| Compound | Space group | Functional | Volume [Å³ per atom] |
|---|---|---|---|
| MoMnGaC | P-3m1 | PET-OMat-S (machine-learned potential) | 12 |